First-principles data

tetragonal AgNi2Ti2 (space group P4/mbm), Nb incorporated on the Ti sublattice (Nb_{Ti}), on 1 of 12 sublattice sites by r2SCAN+SOC => DOS near E_F (about ±0.4 eV) 0.767 states/eV per atom
CoNiCuSi (space group F-43m) by r2SCAN => DOS near E_F (about ±0.4 eV) 0.512 states/eV per atom, spin polarisation of the electronic states near the Fermi level -17.93 %
trigonal AlAg2Y3 (space group P-3m1), neutral antisite Al on the Y sublattice (Al_{Y}) (next to 5 Ag, 3 Al and 6 Y), 36 atoms per supercell by HSE06 => DOS near E_F (about ±0.4 eV) 0.542 states/eV per atom
tetragonal Cu2AuPd5 (space group I4/mmm) by PBEsol => DOS near E_F (about ±0.4 eV) 0.913 states/eV per atom
monoclinic AlMoTa2N2 (space group P21/m), W incorporated on the Ta sublattice (W_{Ta}) (site 1 of 2), on 1 of 8 sublattice sites by PBEsol => DOS near E_F (about ±0.4 eV) 0.399 states/eV per atom
tetragonal ordered Mg0.25Zn0.75Cu (space group P4/mmm), neutral Zn vacancy defect (Vac_{Zn}) (site 3 of 3), 32 atoms per supercell by BEEF-vdW => DOS near E_F (about ±0.4 eV) 0.265 states/eV per atom
tetragonal AuCo2Zr2 (space group P4/mbm) by r2SCAN => DOS near E_F (about ±0.4 eV) 0.867 states/eV per atom
orthorhombic PbSiC2 (space group Amm2) by WC => DOS near E_F (about ±0.4 eV) 0.238 states/eV per atom
tetragonal Al2GaCu9 (space group P4/mmm), Cd incorporated on the Al sublattice (Cd_{Al}), on 1 of 8 sublattice sites by r2SCAN+SOC => DOS near E_F (about ±0.4 eV) 0.277 states/eV per atom
orthorhombic In8IrLa2 (space group Cmmm), Sr incorporated on the La sublattice (Sr_{La}), on 1 of 6 sublattice sites by optB88-vdW => DOS near E_F (about ±0.4 eV) 0.427 states/eV per atom
orthorhombic W2Nb2Ge3Si5 (space group Pmm2), Sb incorporated on the Ge sublattice (Sb_{Ge}) (site 2 of 3), on 1 of 6 sublattice sites by GAM => DOS near E_F (about ±0.4 eV) 0.262 states/eV per atom
monoclinic AlY2LaC (space group P2/m), Ba incorporated on the La sublattice (Ba_{La}), on 1 of 6 sublattice sites by r2SCAN+SOC => DOS near E_F (about ±0.4 eV) 0.546 states/eV per atom
YScPt2 (space group Fm-3m), Mn substituting for Sc, 1 in 8 by r2SCAN+rVV10 => DOS near E_F (about ±0.4 eV) 0.515 states/eV per atom, spin polarisation of the electronic states near the Fermi level -1.62 %, net spin magnetisation per cell 4.807 Bohr magnetons, largest single-site spin moment (m_max) 4.545 Bohr magnetons
cubic Ag3AsO4 (space group P-43n), Cd incorporated on the Ag sublattice (Cd_{Ag}), on 1 of 12 sublattice sites by LDA => DOS near E_F (about ±0.4 eV) 0.051 states/eV per atom
monoclinic Sc4SbS4 (space group C2/m) by PBEsol => DOS near E_F (about ±0.4 eV) 0.318 states/eV per atom
monoclinic Ni2Hf3Si4 (space group C2/m), Al incorporated on the Si sublattice (Al_{Si}) (3-fold site), on 1 of 12 sublattice sites by vdW-DF3-opt2 => DOS near E_F (about ±0.4 eV) 0.395 states/eV per atom
WMo2VTe8 (space group P1), neutral Te-on-Mo antisite (site 1 of 2), 24-atom cell by r2SCAN+rVV10 => DOS near E_F (about ±0.4 eV) 0.413 states/eV per atom, spin polarisation of the electronic states near the Fermi level -19.61 %, net spin magnetisation per cell 2.465 Bohr magnetons, largest single-site spin moment (m_max) 1.244 Bohr magnetons
SrAg6As2 (space group P4/mmm), In substituting for Ag (site 1 of 3), 1 in 24 by PBEsol => DOS near E_F (about ±0.4 eV) 0.331 states/eV per atom
cubic CuFr2F6 (space group Fm-3m), Ag incorporated on the Cu sublattice (Ag_{Cu}), on 1 of 4 sublattice sites by r2SCAN-L (remark: doubtful: the cells may differ in a second way, such as a distortion that only some of them made, so their differences needn't come from the stated change) => DOS near E_F (about ±0.4 eV) 0.332 states/eV per atom, spin polarisation of the electronic states near the Fermi level 71.12 %
full-Heusler Co2FeGe by r2SCAN+rVV10 => DOS near E_F (about ±0.4 eV) 0.238 states/eV per atom, largest single-site spin moment (m_max) 3.143 Bohr magnetons
tetragonal AlCu3Te4 (space group I-42m) by BEEF-vdW => DOS near E_F (about ±0.4 eV) 0.605 states/eV per atom
Ca4Y3ScTe8 (space group R-3m) by HSE06 => DOS near E_F (about ±0.4 eV) 0.400 states/eV per atom
monoclinic PtPd2B2 (space group C2) by r2SCAN+rVV10 => DOS near E_F (about ±0.4 eV) 0.155 states/eV per atom
tetragonal MgCaSr14 (space group P4/mmm), neutral Sr vacancy defect (Vac_{Sr}) (site 2 of 5), 32 atoms per supercell by r2SCAN => DOS near E_F (about ±0.4 eV) 1.220 states/eV per atom
rhombohedral Pd3Ir2 (space group R-3m), Pt incorporated on the Pd sublattice (Pt_{Pd}) (next to 3 Ir and 9 Pd), on 1 of 21 sublattice sites by SG4 => DOS near E_F (about ±0.4 eV) 1.282 states/eV per atom
tetragonal FeYSi (space group P4/nmm) by vdW-DF-C09 => DOS near E_F (about ±0.4 eV) 0.878 states/eV per atom
Y6BiP2Te3 (space group P-1), neutral Y vacancy (next to 1 Bi, 2 P and 3 Te), 36-atom cell by r2SCAN+SOC (remark: doubtful: the average over energy may be far from the value at the Fermi level itself, and can even change the other way) => DOS near E_F (about ±0.4 eV) 0.316 states/eV per atom
tetragonal Ga5Pd (space group I4/mcm), Ni incorporated on the Pd sublattice (Ni_{Pd}), on 1 of 4 sublattice sites by MS1 (remark: doubtful) => DOS near E_F (about ±0.4 eV) 0.242 states/eV per atom
Hf3Zr3CoSb2 (space group P-62m), Sc substituting for Hf, 11.1% Sc by SCAN+rVV10 => DOS near E_F (about ±0.4 eV) 0.826 states/eV per atom
orthorhombic InAuHf (space group Cmcm) by r2SCAN => DOS near E_F (about ±0.4 eV) 0.349 states/eV per atom
CaNi2Al2 (space group Fmmm) by LDA => DOS near E_F (about ±0.4 eV) 0.566 states/eV per atom
orthorhombic CoTi3 (space group Cmcm), neutral O interstitial (O_{i}), 24 atoms per supercell by PBEsol => DOS near E_F (about ±0.4 eV) 1.172 states/eV per atom